Ni$_5$LaSr$_9$O$_{20}$ in Imm2 by DFT-r2SCAN → centre of the filled O p states -1.90 eV